Q: What does PBEsol + non-self-consistent spin-orbit coupling on rescaled r²SCAN geometries give for a freestanding 1.11 nm thick membrane with (111) surface orientation, made of Ir (Fm-3m, no. 225) (5 atomic layers thick, [1-21] transport direction, T = 300 K) (remark: not checked against measurements)?
A: The ballistic Landauer conductance per unit width at μ − E_F = -0.2 eV is 24.7 G₀/nm, the ballistic Landauer conductance per unit width at μ − E_F = -0.1 eV is 25.5 G₀/nm, the ballistic Landauer conductance per unit width at μ − E_F = +0.1 eV is 23.2 G₀/nm and the ballistic Landauer conductance per unit width at μ − E_F = +0.2 eV is 22.5 G₀/nm.

Task: estimate the PBEsol on rescaled r²SCAN geometries result for a freestanding 1.82 nm thick membrane with (111) surface orientation, made of Mo (Im-3m, no. 229) (20 atomic layers thick, [1-21] transport direction, T = 300 K) (remark: not checked against measurements).
Answer: G_ball/W 9.66 G₀/nm, G_ballistic/A 0.415 ×10¹⁵ S/m², specific ballistic conductance (G/A) divided by its bulk value 0.324 and σ/σ_bulk in the constant relaxation time approximation with τ = τ_bulk 0.143

Task: estimate the PBEsol on rescaled r²SCAN geometries result for a freestanding 1.24 nm thick membrane with (111) surface orientation, made of NiSi₂ (Fm-3m, no. 225) (conduction along [10-1] at 300 K, slab of 12 atomic layers cleaved to leave Si 0.78 Å above the underlying Ni plane on each face, ordered array of 8 O adatoms per nm² on the upper face) (remark: not checked against measurements).
Answer: G_ball/W 7.02 G₀/nm, G_ballistic/A 0.437 ×10¹⁵ S/m², specific ballistic conductance (G/A) divided by its bulk value 0.748, σ/σ_bulk in the constant relaxation time approximation with τ = τ_bulk 0.525 and ballistic conductance normalized to the clean-film value in the same crystallographic direction 0.837

Task: estimate the r2SCAN result for a freestanding 0.5 nm thick membrane with (100) surface orientation, made of NbP (I4₁md, no. 109) (3 atomic layers thick, [010] transport direction, T = 300 K) (remark: not checked against measurements; magnetic here, unlike the bulk, perhaps spuriously; functionals differ widely on its moments).
Answer: ballistic Landauer conductance per unit width at μ − E_F = -0.2 eV 3.76 G₀/nm, ballistic Landauer conductance per unit width at μ − E_F = -0.1 eV 3.62 G₀/nm, ballistic Landauer conductance per unit width at μ − E_F = +0.1 eV 2.46 G₀/nm and ballistic Landauer conductance per unit width at μ − E_F = +0.2 eV 2.90 G₀/nm

Task: estimate the PBEsol on rescaled r²SCAN geometries result for a freestanding 0.68 nm thick membrane with (110) surface orientation, made of MoSi₂ (I4/mmm, no. 139) (3 atomic planes, ordered array of 5.6 O adatoms per nm² on the upper surface, at 300 K, current flow in the [1-1-1] direction) (remark: not checked against measurements).
Answer: G_ball/W 3.74 G₀/nm, G_ballistic/A 0.427 ×10¹⁵ S/m², specific ballistic conductance (G/A) divided by its bulk value 2.75, σ/σ_bulk in the constant relaxation time approximation with τ = τ_bulk 1.71 and ballistic conductance normalized to the clean-film value in the same crystallographic direction 0.696

Task: estimate the r2SCAN result for a freestanding 1.04 nm thick membrane with (100) surface orientation, made of RuAl (Pm-3m, no. 221) (7 atomic layers thick, Al-terminated top and bottom, top side covered with 5.6 ordered O adatoms per nm², current in the [010] direction at 300 K) (remark: not checked against measurements).
Answer: ballistic Landauer conductance per unit width at μ − E_F = -0.2 eV 10.6 G₀/nm, ballistic Landauer conductance per unit width at μ − E_F = -0.1 eV 9.37 G₀/nm, ballistic Landauer conductance per unit width at μ − E_F = +0.1 eV 7.91 G₀/nm and ballistic Landauer conductance per unit width at μ − E_F = +0.2 eV 7.64 G₀/nm

Task: estimate the r2SCAN result for a freestanding 3.93 nm thick membrane with (100) surface orientation, made of Cu (Fm-3m, no. 225) (22 atomic layers thick, [001] transport direction, T = 300 K) (remark: not checked against measurements).
Answer: ballistic Landauer conductance per unit width at μ − E_F = -0.2 eV 52.9 G₀/nm, ballistic Landauer conductance per unit width at μ − E_F = -0.1 eV 54.3 G₀/nm, ballistic Landauer conductance per unit width at μ − E_F = +0.1 eV 55.7 G₀/nm and ballistic Landauer conductance per unit width at μ − E_F = +0.2 eV 56.1 G₀/nm

Task: estimate the r2SCAN result for a freestanding 0.5 nm thick membrane with (100) surface orientation, made of Ta (Im-3m, no. 229) (3 atomic layers thick, [011] transport direction, T = 300 K) (remark: not checked against measurements).
Answer: ballistic Landauer conductance per unit width at μ − E_F = -0.2 eV 7.99 G₀/nm, ballistic Landauer conductance per unit width at μ − E_F = -0.1 eV 7.60 G₀/nm, ballistic Landauer conductance per unit width at μ − E_F = +0.1 eV 5.94 G₀/nm and ballistic Landauer conductance per unit width at μ − E_F = +0.2 eV 4.57 G₀/nm

Task: estimate the r2SCAN result for a free-standing 0.88 nm thick (111) film of Rh (Fm-3m) (4 atomic layers, 300 K, current along [1-21]) (remark: not checked against measurements; its moments are unsure).
Answer: G_ball/W 20.8 G₀/nm, G_ballistic/A 1.83 ×10¹⁵ S/m², specific ballistic conductance (G/A) divided by its bulk value 0.794 and σ/σ_bulk in the constant relaxation time approximation with τ = τ_bulk 0.704

Task: estimate the RPBE on rescaled r²SCAN geometries result for a free-standing 0.4 nm thick (111) film of ZrN (Fm-3m) (3 atomic layers, both faces Zr-terminated, 300 K, current along [1-21]) (remark: not checked against measurements).
Answer: G_ball/W 5.47 G₀/nm, G_ballistic/A 1.06 ×10¹⁵ S/m², specific ballistic conductance (G/A) divided by its bulk value 0.949, σ/σ_bulk in the constant relaxation time approximation with τ = τ_bulk 0.469 and percentage of ballistic conductance carried by majority-spin electrons 27 %

Q: What does PBEsol + non-self-consistent spin-orbit coupling on rescaled r²SCAN geometries give for a freestanding 0.79 nm thick membrane with (001) surface orientation, made of Mo₂N (I4₁/amd, no. 141) (12 atomic layers, 300 K, current along the less conductive in-plane <100> axis) (remark: not checked against measurements)?
A: The G_ball/W is 3.72 G₀/nm, the G_ballistic/A is 0.366 ×10¹⁵ S/m², the specific ballistic conductance (G/A) divided by its bulk value is 0.389 and the σ/σ_bulk in the constant relaxation time approximation with τ = τ_bulk is 0.262.

Task: estimate the r2SCAN result for a free-standing 0.61 nm thick (110) film of NiAl (Pm-3m) (3 atomic layers, with 8.6 Cl atoms/nm² adsorbed in an ordered layer on the top face, 300 K, current along [001]) (remark: not checked against measurements; the adsorbed atoms are so close that they probably repel and overlap).
Answer: ballistic Landauer conductance per unit width at μ − E_F = -0.2 eV 6.63 G₀/nm, ballistic Landauer conductance per unit width at μ − E_F = -0.1 eV 6.03 G₀/nm, ballistic Landauer conductance per unit width at μ − E_F = +0.1 eV 6.55 G₀/nm and ballistic Landauer conductance per unit width at μ − E_F = +0.2 eV 6.64 G₀/nm

Q: What does PBEsol on rescaled r²SCAN geometries give for a freestanding 0.75 nm thick membrane with (110) surface orientation, made of CoSi₂ (Fm-3m, no. 225) (4 atomic layers thick, [1-10] transport direction, T = 300 K) (remark: not checked against measurements)?
A: The G_ball/W is 7.30 G₀/nm, the G_ballistic/A is 0.753 ×10¹⁵ S/m², the specific ballistic conductance (G/A) divided by its bulk value is 0.937 and the σ/σ_bulk in the constant relaxation time approximation with τ = τ_bulk is 0.576.

Q: What does r2SCAN give for a free-standing 0.59 nm thick (101) film of WSi2 (I4/mmm) (6 atomic layers, both faces Si-terminated and cut 0.99 Å above the next W layer, 300 K, current along [1-1-1]) (remark: not checked against measurements)?
A: The ballistic Landauer conductance per unit width at μ − E_F = -0.2 eV is 5.31 G₀/nm, the ballistic Landauer conductance per unit width at μ − E_F = -0.1 eV is 5.55 G₀/nm, the ballistic Landauer conductance per unit width at μ − E_F = +0.1 eV is 5.21 G₀/nm and the ballistic Landauer conductance per unit width at μ − E_F = +0.2 eV is 4.22 G₀/nm.

Task: estimate the PBEsol on rescaled r²SCAN geometries result for a freestanding 3.08 nm thick membrane with (10-10) surface orientation, made of MoP (P-6m2, no. 187) ([1-210] transport at 300 K, 22 atomic planes, top and bottom surfaces differ, upper one terminated by P) (remark: not checked against measurements).
Answer: G_ball/W 21.7 G₀/nm, G_ballistic/A 0.550 ×10¹⁵ S/m², specific ballistic conductance (G/A) divided by its bulk value 0.875 and σ/σ_bulk in the constant relaxation time approximation with τ = τ_bulk 0.714

Q: What does PBEsol give for a freestanding 0.9 nm thick membrane with (111) surface orientation, made of Pt (Fm-3m, no. 225) (4 atomic layers thick, [1-21] transport direction, T = 300 K) (remark: not checked against measurements)?
A: The ballistic Landauer conductance per unit width at μ − E_F = -0.2 eV is 21.1 G₀/nm, the ballistic Landauer conductance per unit width at μ − E_F = -0.1 eV is 20.8 G₀/nm, the ballistic Landauer conductance per unit width at μ − E_F = +0.1 eV is 17.8 G₀/nm and the ballistic Landauer conductance per unit width at μ − E_F = +0.2 eV is 16.3 G₀/nm.

Task: estimate the r²SCAN on rescaled PBEsol geometries result for a freestanding 1.4 nm thick membrane with (110) surface orientation, made of CoAl (Pm-3m, no. 221) (7 atomic layers thick, [001] transport direction, T = 300 K) (remark: not checked against measurements).
Answer: ballistic Landauer conductance per unit width at μ − E_F = -0.2 eV 11.8 G₀/nm, ballistic Landauer conductance per unit width at μ − E_F = -0.1 eV 11.8 G₀/nm, ballistic Landauer conductance per unit width at μ − E_F = +0.1 eV 10.1 G₀/nm and ballistic Landauer conductance per unit width at μ − E_F = +0.2 eV 10.5 G₀/nm

Task: estimate the PBEsol + non-self-consistent spin-orbit coupling on rescaled r²SCAN geometries result for a freestanding 0.31 nm thick membrane with (010) surface orientation, made of RhSi (Pnma, no. 62) (2 atomic layers thick, [001] transport direction, T = 300 K) (remark: not checked against measurements; very sensitive to the Fermi level).
Answer: ballistic Landauer conductance per unit width at μ − E_F = -0.2 eV 3.67 G₀/nm, ballistic Landauer conductance per unit width at μ − E_F = -0.1 eV 3.35 G₀/nm, ballistic Landauer conductance per unit width at μ − E_F = +0.1 eV 2.05 G₀/nm and ballistic Landauer conductance per unit width at μ − E_F = +0.2 eV 2.55 G₀/nm

Q: What does PBEsol on rescaled r²SCAN geometries give for a freestanding 0.43 nm thick membrane with (0001) surface orientation, made of Ru (P6₃/mmc, no. 194) (2 atomic layers thick, [11-20] transport direction, T = 300 K) (remark: not checked against measurements)?
A: The ballistic Landauer conductance per unit width at μ − E_F = -0.2 eV is 9.84 G₀/nm, the ballistic Landauer conductance per unit width at μ − E_F = -0.1 eV is 9.61 G₀/nm, the ballistic Landauer conductance per unit width at μ − E_F = +0.1 eV is 9.53 G₀/nm and the ballistic Landauer conductance per unit width at μ − E_F = +0.2 eV is 12.3 G₀/nm.

Task: estimate the r2SCAN result for a freestanding 0.61 nm thick membrane with (001) surface orientation, made of TiAl (P4/mmm, no. 123) (indices of the four-atom cell, 3 atomic layers, both faces Al-terminated, 300 K, current along [1-10]) (remark: not checked against measurements).
Answer: ballistic Landauer conductance per unit width at μ − E_F = -0.2 eV 4.89 G₀/nm, ballistic Landauer conductance per unit width at μ − E_F = -0.1 eV 3.72 G₀/nm, ballistic Landauer conductance per unit width at μ − E_F = +0.1 eV 2.25 G₀/nm and ballistic Landauer conductance per unit width at μ − E_F = +0.2 eV 3.29 G₀/nm

Q: What does r2SCAN give for a free-standing 0.72 nm thick (110) film of Al3Sc (Pm-3m) (5 atomic layers, both faces Al-terminated, with 4.2 H atoms/nm² adsorbed in an ordered layer on the top face, 300 K, current along [1-10]) (remark: not checked against measurements)?
A: The G_ball/W is 5.13 G₀/nm, the G_ballistic/A is 0.550 ×10¹⁵ S/m², the specific ballistic conductance (G/A) divided by its bulk value is 0.962, the σ/σ_bulk in the constant relaxation time approximation with τ = τ_bulk is 0.673 and the ballistic conductance normalized to the clean-film value in the same crystallographic direction is 0.843.

Task: estimate the RPBE on rescaled r²SCAN geometries result for a freestanding 1.24 nm thick membrane with (110) surface orientation, made of CoSi (P2₁3, no. 198) (T = 300 K, J ∥ [001], thickness 24 atomic layers, Si outermost on both faces, cuts 0.58 Å above the Co/Si layer beneath) (remark: not checked against measurements; functionals differ widely on its moments).
Answer: G_ball/W 4.24 G₀/nm, G_ballistic/A 0.261 ×10¹⁵ S/m², specific ballistic conductance (G/A) divided by its bulk value 3.46, σ/σ_bulk in the constant relaxation time approximation with τ = τ_bulk 2.86 and percentage of ballistic conductance carried by majority-spin electrons 59 %

Task: estimate the PBEsol + non-self-consistent spin-orbit coupling on rescaled r²SCAN geometries result for a freestanding 1.47 nm thick membrane with (110) surface orientation, made of RhAl (Pm-3m, no. 221) (7 atomic layers thick, [1-10] transport direction, T = 300 K) (remark: not checked against measurements).
Answer: ballistic Landauer conductance per unit width at μ − E_F = -0.2 eV 6.87 G₀/nm, ballistic Landauer conductance per unit width at μ − E_F = -0.1 eV 6.53 G₀/nm, ballistic Landauer conductance per unit width at μ − E_F = +0.1 eV 6.65 G₀/nm and ballistic Landauer conductance per unit width at μ − E_F = +0.2 eV 7.77 G₀/nm

Task: estimate the PBEsol on rescaled r²SCAN geometries result for a freestanding 1.84 nm thick membrane with (110) surface orientation, made of CuAl₂ (I4/mcm, no. 140) (17 atomic layers, Al termination on both faces, as-cut d_12 = 1.35 Å to the subsurface Al layer, ordered O overlayer on the top face, coverage 4.9 atoms nm⁻², T = 300 K, I ∥ [001]) (remark: not checked against measurements).
Answer: ballistic Landauer conductance per unit width at μ − E_F = -0.2 eV 15.3 G₀/nm, ballistic Landauer conductance per unit width at μ − E_F = -0.1 eV 15.0 G₀/nm, ballistic Landauer conductance per unit width at μ − E_F = +0.1 eV 15.6 G₀/nm and ballistic Landauer conductance per unit width at μ − E_F = +0.2 eV 15.8 G₀/nm

Task: estimate the PBEsol on rescaled r²SCAN geometries result for a freestanding 4.02 nm thick membrane with (110) surface orientation, made of IrAl (Pm-3m, no. 221) (19 atomic layers thick, [1-10] transport direction, T = 300 K) (remark: not checked against measurements).
Answer: G_ball/W 13.9 G₀/nm, G_ballistic/A 0.268 ×10¹⁵ S/m², specific ballistic conductance (G/A) divided by its bulk value 0.837 and σ/σ_bulk in the constant relaxation time approximation with τ = τ_bulk 0.627